Computed values

Formula	Case	Functional	Remark	⁷¹Ga NMR quadrupolar coupling parameter C_Q [MHz]	Quadrupole asymmetry parameter η
melt-quenched amorphous InGaZnO4 (quench rate 3 K/ps)	Ga atom (bonded to 4 O; 2.76 Å from the defect) at an O vacancy holding one H (charge +1; as H on metal; the missing O was bonded to 3 Ga; nearest metals Ga at 1.6 Å, Ga at 2.1 Å, Ga at 2.7 Å, Ga at 2.8 Å and In at 3.3 Å)	r²SCAN	such values missed their lab check; a learned potential made the glass; includes a lasting rearrangement of the glass	14.3	0.79